{"formula": "cubic Laves phase Mg2Th", "case": "neutral Mg_Th, 24 atoms per supercell", "xc": "r2SCAN meta-GGA", "mean outward shift of the defect site's first shell of neighbours [Å]": -0.003, "largest shift of a host atom [Å]": 0.018}